First-principles data

transition-state theory on rev-vdW-DF2//r2SCAN+rVV10 run on amorphous SiO2 with 4.1 OH per nm², reaction O-H* + Ru(dmbd)(CO)3 → O-Ru(CO)3(dmbd·H)* (Ru(dmbd)(CO)3 = tricarbonyl(2,3-dimethylbutadiene)ruthenium) at a full inhibitor layer of trimethoxy(propyl)silane (bound by Si(nPr)(OMe)3 + H* → SiC5H13O2* + CH4O; 2.8 per nm²), less one molecule per cell,, 1.45 nm² cell, gas at 10 Pa (remark: not checked against measurements; an unconfirmed saddle; one patch of a glass that a learned potential made; the product can fall back, so it assumes a further step that takes 1 s; the slab has a lower form; with estimated vibrations) finished: base-10 logarithm of the per-site net rate in s⁻¹ at 150 °C, assuming no competing reactions = -23.0, base-10 logarithm of the per-site net rate in s⁻¹ at 250 °C, assuming no competing reactions = -21.8, base-10 logarithm of the per-site net rate in s⁻¹ at 350 °C, assuming no competing reactions = -20.9